formula  space group  case  theory  remark  result
4H-SiC  -  complex of phosphorus substituting for silicon and fluorine in an interstitial position, 4H polytype, charge 0, Cs symmetry  DFT (r2SCAN)  further local modes may be missing  average P–C bond length over 4 bonds to the defect P 1.835 Å; average F–Si bond length over 3 bonds to the defect F 1.871 Å; total spin magnetic moment 0 μ_B
polar orthorhombic (Pca21) ZrO2 with Ti on 12.5% of the cation sites  -  clamped to the polar phase's (001) plane at -2% biaxial strain, in its own lowest orientation, one quasi-random Zr28Ti4O64 cell  DFT (r2SCAN)  not checked against measurements  smallest pseudocubic lattice constant 4.929 Å; intermediate edge length of the pseudocubic cell 5.189 Å; longest pseudocubic lattice constant 5.315 Å
tetragonal W2N  I41/amd, #141  vanadium substituting for tungsten  DFT (r2SCAN)  -  Bader charge on V 1.13 e; local magnetic moment on V 0 μ_B; Ω_rel -2.5 Å³; shortest V-N interatomic distance 2.05 Å
F-43m InP with [N_P] = 1.2×10²¹ cm⁻³ (6.25% of P sites)  -  periodic array of neutral dopants, at the undoped r2SCAN+rVV10 lattice, no spin-orbit coupling  TASK on r2SCAN geometries  not checked against measurements  computed energy gap of the pure host crystal 1.835 eV; computed lowest unoccupied minus highest occupied band energy in the doped supercell over the k-point set 1.182 eV
O vacancy near the a-Al2O3/ZnO(11-20) interface  -  5.5 Å into the ZnO from interface 1, total charge +2, reaction: H in the O vacancy + H on a nearby anion → the vacancy + H2  hybrid DFT (HSE06)  one path at one site in one model; not checked against measurements  reverse barrier 0.40 eV
atomic Br adsorbed on Al/Sc-terminated Al3Sc(111) precovered with 8.6 Br per nm²  -  1.16 nm² cell  optB88-vdW//rev-vdW-DF2  the same calculation in rev-vdW-DF2 missed its lab check on clean surfaces  adsorption energy, with more negative values meaning stronger binding -2.12 eV; ΔE_ads relative to the clean surface (positive = weaker adsorption) 1.44 eV
hydroxylated alpha-Al2O3 (0001) surface with 15.3 bridging OH groups per square nanometre  -  reaction O-H* + Si2Cl6 → O-Si(SiCl3)Cl2* + HCl (first ligand exchange; SiCl3 = trichlorosilyl), 1.37 nm² cell  RPBE//r2SCAN+rVV10  r2SCAN+rVV10 missed its lab check on barriers; other bonds change too  back-reaction barrier (largest minimum-to-saddle climb) 0.79 eV
a-In–Ga–Zn–O with cation ratio In:Ga:Zn = 1:4:1  -  O atom (bonded to 1 In and 2 Ga; 2.43 Å from the defect) at an O vacancy holding two H (charge +2; as one H on metal and a hydroxyl; the missing O was bonded to 2 Ga and 1 Zn; nearest metals Ga at 1.9 Å, Ga at 2.2 Å, Zn at 2.6 Å, Ga at 3.0 Å and Ga at 3.6 Å)  LAK on r2SCAN geometries  such values missed their lab check; a learned potential made the glass  ¹⁷O quadrupolar coupling constant C_Q 4.59 MHz